Calculated properties

| compound | symmetry | case | method | remark | result |
|---|---|---|---|---|---|
| trinickel boride (Ni$_3$B) | #1 | substitutional copper on the nickel site (next to 3 B and 10 Ni), 1-in-24 replacement | r2SCAN | - | density of states within about 0.4 eV of the Fermi energy 0.792 states/eV per atom |
| Hf$_2$Se$_4$Te$_2$Ti | #12 | - | rev-vdW-DF2 | doubtful: it includes the strain energy of another functional's geometry | formation energy from the elements -1.10 eV per atom |
| InAlAsSb | Pmn21 | (110) surface, 7.5 Å film | SCAN+rVV10 | - | EA 3.83 eV |
| AsNbP$_2$Ta$_2$ | #38 | (010) slab, 5.0 Å thin film | MACE-MPA-0 (machine-learned potential) | - | surface energy 1.97 J m⁻² |
| Ag$_2$CaF$_8$Zn | #12 | (010) slab, 10.3 Å thin film | r²SCAN+D3(BJ) | - | density of states within about 0.2 eV of the Fermi energy 0.482 states/eV per atom |
| IrMoSi | #62 | substitutional gallium on the silicon site, 1-in-8 replacement | OFR2 | - | density of states within about 0.4 eV of the Fermi energy 0.688 states/eV per atom |
| SbSeZr | #12 | substitutional molybdenum on the antimony site, 1-in-10 replacement | HSE06 | - | energy of substitution 3.31 eV |
| Al$_2$CLaMn$_2$ | #123 | neutral antisite carbon on the aluminum sublattice, 24 atoms per supercell | r2SCAN | doubtful: the cell may not be fully relaxed | total spin moment m$_s$ of the cell 17.54 Bohr magnetons; largest atomic spin magnetic moment 2.523 Bohr magnetons |
| Cd2ZnSe3 | Cmc21 | (110) surface, 12.3 Å film | GAM | - | EA 4.18 eV |
| strontium yttrium oxide (SrY$_2$O$_4$) | #63 | - | LDA | - | electron effective mass 0.69 mₑ |
| F$_7$K$_2$Mn$_2$Rb | #139 | substitutional iron on the manganese site, 1-in-4 replacement | WC | not the ground state | total spin moment m$_s$ of the cell 19 Bohr magnetons; largest atomic spin magnetic moment 4.598 Bohr magnetons |
| Mg2ZnO3 | Ama2 | (010) surface, 7.9 Å film | r2SCAN | - | ionization potential 5.98 eV |
| Cu$_5$Ni$_3$Pt$_2$ | #187 | substitutional gold on the platinum site, 25% Au substitution | optB86b-vdW | doubtful | spin polarization near the Fermi level -1.42 %; total spin moment m$_s$ of the cell 0.121 Bohr magnetons |
| BaPd$_6$Si$_4$ | #187 | neutral interstitial silicon, 33 atoms per supercell | OFR2 | - | density of states within about 0.4 eV of the Fermi energy 0.396 states/eV per atom |
| plutonium diantimonide (PuSb$_2$) | #64 | (110) slab, 6.5 Å thin film | PBEsol | - | surface energy 0.78 J m⁻² |
| CsMnBiCl6 | P312 | - | r2SCAN | - | largest atomic spin magnetic moment 4.578 Bohr magnetons |
| Al$_2$Se$_4$Te | #87 | (101) slab, 9.7 Å thin film | PET-OMat-S (machine-learned potential) | - | surface energy 0.24 J m⁻² |
| Hf3Zr2WSi6C12 | P31m | - | PET-OMat-S (machine-learned potential) | - | formation energy from the elements -0.05 eV per atom |
| MgHf4N5 | I4/m | - | r2SCAN | - | unit-cell parameter a 7.112 Å; lattice parameter c 4.483 Å |
| BiCa$_2$K$_2$Sb | #99 | neutral antisite antimony on the bismuth sublattice, 24-atom supercell, referenced to the pure elements | r2SCAN | - | E$_{form}$ -0.33 eV |
| Ba2Pt6GaGe | R-3m | K substituting for Ba, 1 in 6 | r2SCAN | - | density of states within about 0.4 eV of the Fermi energy 0.346 states/eV per atom |
| InPt$_2$Sc | - | (110)-oriented film, ca. 9 Å thick, outermost indium exchanged for gallium | LDA | - | electron work function 4.40 eV |
| IrRhY$_2$ | #225 | - | PBEsol | - | density of states within about 0.4 eV of the Fermi energy 0.401 states/eV per atom |
| TaNb3Fe8 | R3m | - | SOGGA | - | density of states within about 0.4 eV of the Fermi energy 1.333 states/eV per atom; spin polarization near the Fermi level -8.99 %; largest atomic spin magnetic moment 1.599 Bohr magnetons |